Q: What does SevenNet-l3i5 (machine-learned potential) give for Ru3RhNiAl5 (space group P4mm)?
A: The formation energy is -0.78 eV/atom.

Q: What does r2SCAN+SOC give for BiCuSb (space group I4mm, tetragonal) (remark: doubtful: it includes the strain energy of another functional's geometry)?
A: The formation energy is 0.29 eV/atom.

Q: What does r2SCAN+D3(BJ) give for S7Se3Ti2Zr3 (space group P3m1, trigonal)?
A: The formation energy is -1.63 eV/atom.

Q: What does r2SCAN+rVV10 give for MoSnS2Se2 (space group C2/m)?
A: The formation energy is -0.49 eV/atom.

Q: What does MACE-MPA-0 (machine-learned potential) give for Hf6CSb (space group R-3)?
A: The formation energy is -0.37 eV/atom.

Task: estimate the SevenNet-0 (machine-learned potential) result for Ca5Bi2O2 (space group P4/mmm).
Answer: formation energy -1.80 eV/atom

Q: What does r2SCAN-L give for Hf2Ga3Si (space group Fddd) (remark: doubtful: it includes the strain energy of another functional's geometry)?
A: The formation energy is -0.21 eV/atom.

Task: estimate the PET-OMat-S (machine-learned potential) result for Mg2PbSnTe4 (space group P2/m, monoclinic).
Answer: formation energy -0.57 eV/atom

Task: estimate the rMS-RPBEl result for S2Se2VZr (space group P-6m2, hexagonal) (remark: doubtful: it includes the strain energy of another functional's geometry).
Answer: formation energy -0.85 eV/atom

Task: estimate the BLYP result for Mg2Ni2Si3 (space group C2/m) (remark: doubtful: it includes the strain energy of another functional's geometry).
Answer: formation energy -0.21 eV/atom

Task: estimate the HSE06 result for Ag2LiMg3 (space group P4/mmm, tetragonal) (remark: doubtful: it includes the strain energy of another functional's geometry).
Answer: formation energy -0.19 eV/atom

Q: What does mBEEF give for AlBiS (space group Pnma) (remark: doubtful: it includes the strain energy of another functional's geometry)?
A: The formation energy is -0.61 eV/atom.

Q: What does LDA give for Ag2YAsO4 (space group P2/m) (remark: doubtful: it includes the strain energy of another functional's geometry)?
A: The formation energy is -1.47 eV/atom.

Task: estimate the SCAN+rVV10 result for Ca4ClIP2 (space group R-3m, rhombohedral) (remark: doubtful: it includes the strain energy of another functional's geometry).
Answer: formation energy -1.82 eV/atom

Task: estimate the PBEsol result for CdMg2O4Zn (space group C2/m, monoclinic).
Answer: formation energy -1.98 eV/atom

Q: What does SevenNet-0 (machine-learned potential) give for Al3Co3Li3Nb2Ta (space group P1, triclinic)?
A: The formation energy is -0.17 eV/atom.